First-principles data

Formula & Symmetry & Functional & Volume per atom [A^3/atom] \\
\hline
Mg2ZnO3 & C2/c & DFT (PBEsol) & 9.5 \\